{"compound": "an isolated pair of neutral Sc and Bi atoms", "system": "lowest electronic state found, relative to the separate atoms", "method": "scalar-relativistic r2SCAN", "remark": "not checked against measurements", "interaction energy (0.3 Å apart) [eV]": 9838.5, "interaction energy (0.35 Å apart) [eV]": 6607.3, "interaction energy (0.4 Å apart) [eV]": 4545.3, "interaction energy (0.45 Å apart) [eV]": 3224.0, "interaction energy (0.5 Å apart) [eV]": 2357.5, "interaction energy (0.6 Å apart) [eV]": 1330.5}
{"compound": "single gas-phase pair of neutral N and As atoms", "system": "ΔE = E_pair − ΣE_atom, lowest electronic state identified", "method": "scalar-relativistic r2SCAN", "remark": "not checked against measurements", "interaction energy (0.125 Å apart) [eV]": 10919.4, "interaction energy (0.15 Å apart) [eV]": 7858.1, "interaction energy (0.2 Å apart) [eV]": 4478.2, "interaction energy (0.25 Å apart) [eV]": 2833.2, "interaction energy (0.3 Å apart) [eV]": 1929.1, "interaction energy (0.35 Å apart) [eV]": 1324.8}
{"compound": "single gas-phase pair of neutral Ge and Sr atoms", "system": "ΔE = E_pair − ΣE_atom, lowest electronic state identified", "method": "scalar-relativistic LDA", "remark": "not checked against measurements", "interaction energy (0.3 Å apart) [eV]": 7825.9, "interaction energy (0.35 Å apart) [eV]": 5264.0, "interaction energy (0.4 Å apart) [eV]": 3668.4, "interaction energy (0.45 Å apart) [eV]": 2611.8, "interaction energy (0.5 Å apart) [eV]": 1920.0, "interaction energy (0.6 Å apart) [eV]": 1074.4}
{"compound": "an isolated pair of neutral Sc and In atoms", "system": "lowest electronic state found, relative to the separate atoms", "method": "scalar-relativistic CCSD(T)", "remark": "not checked against measurements", "interaction energy (0.7 Å apart) [eV]": 585.8, "interaction energy (0.8 Å apart) [eV]": 355.4, "interaction energy (0.9 Å apart) [eV]": 227.2, "interaction energy (1 Å apart) [eV]": 150.8, "interaction energy (1.1 Å apart) [eV]": 102.3, "interaction energy (1.2 Å apart) [eV]": 70.23}
{"compound": "an isolated pair of neutral B and Sc atoms", "system": "lowest electronic state found, relative to the separate atoms", "method": "scalar-relativistic PBE0", "remark": "not checked against measurements", "interaction energy (0.35 Å apart) [eV]": 714.0, "interaction energy (0.4 Å apart) [eV]": 512.3, "interaction energy (0.45 Å apart) [eV]": 380.6, "interaction energy (0.5 Å apart) [eV]": 290.4, "interaction energy (0.6 Å apart) [eV]": 174.9, "interaction energy (0.7 Å apart) [eV]": 103.5}
{"compound": "single gas-phase pair of neutral O and Ar atoms", "system": "ΔE = E_pair − ΣE_atom, lowest electronic state identified", "method": "scalar-relativistic ωB97M-V", "remark": "not checked against measurements", "interaction energy (0.35 Å apart) [eV]": 958.2, "interaction energy (0.4 Å apart) [eV]": 694.0, "interaction energy (0.45 Å apart) [eV]": 521.2, "interaction energy (0.5 Å apart) [eV]": 400.7, "interaction energy (0.6 Å apart) [eV]": 234.7, "interaction energy (0.7 Å apart) [eV]": 132.0}
{"compound": "single gas-phase pair of neutral Zn and Lu atoms", "system": "ΔE = E_pair − ΣE_atom, lowest electronic state identified", "method": "scalar-relativistic r2SCAN", "remark": "not checked against measurements", "interaction energy (0.8 Å apart) [eV]": 418.2, "interaction energy (0.9 Å apart) [eV]": 248.8, "interaction energy (1 Å apart) [eV]": 153.7, "interaction energy (1.1 Å apart) [eV]": 97.13, "interaction energy (1.2 Å apart) [eV]": 62.09, "interaction energy (1.3 Å apart) [eV]": 40.22}
{"compound": "single gas-phase pair of neutral Kr and Xe atoms", "system": "ΔE = E_pair − ΣE_atom, lowest electronic state identified", "method": "scalar-relativistic ωB97M-V", "remark": "the same calculation in r2SCAN missed its lab check on noble gases' repulsion below 80 eV", "interaction energy (3.5 Å apart) [eV]": 0.066, "interaction energy (3.75 Å apart) [eV]": 0.008}
{"compound": "single gas-phase pair of neutral Na and Sn atoms", "system": "ΔE = E_pair − ΣE_atom, lowest electronic state identified", "method": "scalar-relativistic MP2", "remark": "not checked against measurements", "interaction energy (2 Å apart) [eV]": 1.442, "interaction energy (2.2 Å apart) [eV]": 0.018, "interaction energy (2.4 Å apart) [eV]": -0.744}
{"compound": "single gas-phase pair of neutral Cr and As atoms", "system": "ΔE = E_pair − ΣE_atom, lowest electronic state identified", "method": "scalar-relativistic MP2", "remark": "not checked against measurements", "interaction energy (1.6 Å apart) [eV]": 6.356, "interaction energy (1.8 Å apart) [eV]": 1.404, "interaction energy (2 Å apart) [eV]": -0.588, "interaction energy (2.2 Å apart) [eV]": -1.286}
{"compound": "single gas-phase pair of neutral Ne and W atoms", "system": "ΔE = E_pair − ΣE_atom, lowest electronic state identified", "method": "scalar-relativistic CCSD(T)", "remark": "not checked against measurements", "interaction energy (0.7 Å apart) [eV]": 329.0}
{"compound": "an isolated pair of neutral Ne and P atoms", "system": "lowest electronic state found, relative to the separate atoms", "method": "scalar-relativistic MP2", "remark": "not checked against measurements", "interaction energy (2.4 Å apart) [eV]": 0.466, "interaction energy (2.6 Å apart) [eV]": 0.235, "interaction energy (2.8 Å apart) [eV]": 0.114, "interaction energy (3 Å apart) [eV]": 0.052}